| formula | space group | case | method | remark | result |
|---|---|---|---|---|---|
| Rh | Fm-3m | brittle cleavage along a (111) sheet of Ge solutes occupying Rh lattice sites, 4.0 Ge atoms/nm² (1 per 4 primitive surface cells), charge-neutral supercell, cleaved between atomic layers 2.19 Å apart | RPBE on rescaled r2SCAN geometries | not checked against measurements | change in the rigid work of separation per Ge atom (from the pure crystal's) -0.72 eV; peak traction (in rigid separation, estimated at r2SCAN's peak opening) 26.5 GPa; relative change in the peak traction (from the pure crystal's, estimated at r2SCAN's peak opening) -11.0 % |
| Si | Fd-3m | brittle cleavage along a (111) sheet of Ge solutes occupying Si lattice sites, 1.95 Ge atoms/nm² (1 per 4 primitive surface cells), charge-neutral supercell, cleaved between atomic layers 2.36 Å apart | r²SCAN | not checked against measurements | change in the rigid work of separation per Ge atom (from the pure crystal's) -0.16 eV; peak traction (in rigid separation) 21.9 GPa; relative change in the peak traction (from the pure crystal's) -1.6 % |
| Al | Fm-3m | brittle cleavage along a (111) sheet of Ge solutes occupying Al lattice sites, 3.63 Ge atoms/nm² (1 per 4 primitive surface cells), charge-neutral supercell, cleaved between atomic layers 2.30 Å apart | r²SCAN | not checked against measurements | change in the rigid work of separation per Ge atom (from the pure crystal's) -0.42 eV; peak traction (in rigid separation) 11.7 GPa; relative change in the peak traction (from the pure crystal's) -14.4 % |